DFT results

formula & space group & system & method & tensile surface stress averaged over directions [N/m] \\
\hline
Pt2Si & I4/mmm & (112) surface, ending in Pt2Si over Pt2Si & r²SCAN & 1.2 \\
As$_2$Mn$_3$SiTi$_3$(10$\bar{1}$0) surface & P$\bar{6}$2m & Ti-terminated, with As beneath & r²SCAN & 1.0 \\
NiPV(110) surface & Pnma & P-terminated, with Ni beneath & r²SCAN & 1.9 \\
Au$_2$Hf(110) surface & I4/mmm & Au2Hf-terminated, with Au2Hf beneath & r²SCAN & 3.5 \\
YCuSi & P63/mmc & (10-10) surface, ending in half a plane of Y over CuSi & r²SCAN & -0.2 \\
Sr5As3H & P63/mcm & (0001) surface, ending in half a plane of Sr2H over Sr3As3 & r2SCAN+rVV10 & -0.1 \\
Gd$_3$OSc(110) surface & Pm$\bar{3}$m & terminated by half a plane of GdScO, with 2 Gd beneath & r²SCAN & 0.2 \\
GaPd$_2$Zr(111) surface & Fm$\bar{3}$m & terminated by half a plane of Ga, with Pd beneath & r²SCAN & 0.6 \\
CuLu$_2$O$_{14}$S$_2$Te$_2$(01$\bar{1}$) surface & P$\bar{1}$ & O-terminated, with O, half a plane of S, O, O and Lu beneath & r²SCAN & 0.6 \\
CuC$_2$N$_3$ (copper(I) dicyanamide) & Cmcm & (110)-oriented surface, N-terminated, with 2 C beneath & r2SCAN+rVV10 & 0.0 \\
B$_4$PuTc(100) surface & Pbam & terminated by B (out of PuTcB$_2$), with B, PuTcB (out of PuTcB$_2$) and B beneath & r²SCAN & 1.5 \\
AuBiZr$_6$(211) surface & Pm$\bar{3}$ & terminated by 2 Zr, with Zr$_2$AuBi beneath & r²SCAN & 1.8 \\